crystal & symmetry & system & method & remark & result \\
\hline
indium tantalate (InTaO4) & #65 & valence-band holes & r²SCAN + SOC & - & S (600 K, doping 1e+18 cm⁻³) 684 μV K⁻¹; S (600 K, doping 1e+19 cm⁻³) 486 μV K⁻¹; S (600 K, doping 1e+20 cm⁻³) 293 μV K⁻¹; S (600 K, doping 1e+21 cm⁻³) 138 μV K⁻¹ \\
LiMo2O5(AsO4) & #59 & - & r²SCAN & - & shortest As–O distance 1.67 Å; shortest Mo–O distance 1.70 Å; shortest Li–O distance 2.00 Å \\
Sc4In2O9 & #165 & - & r²SCAN & - & root-mean-square displacement of Sc along one axis at 0 K 0.040 Å; root-mean-square displacement of In along one axis at 0 K 0.032 Å; root-mean-square displacement of O along one axis at 0 K 0.054 Å \\
calcium fluorosilicate (CaSiF6) & #225 & electron transport & r²SCAN + SOC & - & (S²σ/τ)_max at T = 300 K 3.4 ×10¹⁰ W/(m K² s); (S²σ/τ)_max at T = 600 K 9.4 ×10¹⁰ W/(m K² s); (S²σ/τ)_max at T = 900 K 17 ×10¹⁰ W/(m K² s) \\
tungsten(VI) oxide (WO3) & #62 & electron transport & r²SCAN + SOC & The undoped crystal's own electrons and holes change the coefficient by 10 μV/K or more up to 10¹⁸ per cm³ at 900 K, and the second set's often at heavier doping and lower temperature too. Those values hang on the gap, and on giving electrons and holes the same relaxation time. r2SCAN usually makes a gap too narrow. HSE06 gives these bands a gap of 1.95 eV & S (300 K, doping 1e+18 cm⁻³) -413 μV K⁻¹; S (300 K, doping 1e+19 cm⁻³) -249 μV K⁻¹; S (300 K, doping 1e+20 cm⁻³) -178 μV K⁻¹; S (300 K, doping 1e+21 cm⁻³) -49 μV K⁻¹ \\
LaMg2Ni9 & #166 & - & r²SCAN & - & ω_max 329 cm-1; phonon band centre 185 cm-1; first-moment Debye temperature 355 K; max. phononic bandgap width 0 cm-1; zero-point energy correction 34.4 meV atom⁻¹; constant-volume specific heat capacity at 298 K 0.389 J/g·K \\
Sr3Ga2P4 & #58 & valence-band holes & HSE06 + SOC & - & S (900 K, doping 1e+18 cm⁻³) 602 μV K⁻¹; S (900 K, doping 1e+19 cm⁻³) 412 μV K⁻¹; S (900 K, doping 1e+20 cm⁻³) 223 μV K⁻¹; S (900 K, doping 1e+21 cm⁻³) 80 μV K⁻¹ \\
wurtzite aluminum phosphide & - & T = 300 K & r²SCAN & - & median mean free path of heat-carrying phonons 200 nm; median v_g (heat carriers) 4.2 km s⁻¹; median relaxation time of heat-carrying phonons 40 ps \\
CsMgH3 & #166 & valence-band holes & HSE06 + SOC & - & (S²σ/τ)_max at T = 300 K 18 ×10¹⁰ W/(m K² s); (S²σ/τ)_max at T = 600 K 37 ×10¹⁰ W/(m K² s); (S²σ/τ)_max at T = 900 K 47 ×10¹⁰ W/(m K² s) \\
La2CuS4 & #14 & - & r²SCAN + SOC & - & intrinsic thermopower at 900 K 156 μV K⁻¹ \\
Ba8In6O17 & #12 & - & r²SCAN & has imaginary modes; without LO-TO splitting & highest phonon wavenumber at q = 0 (without LO–TO splitting) 732 cm-1 \\
SrTi2O5 & #5 & - & r²SCAN & - & elastic constant C46 -13.8 GPa \\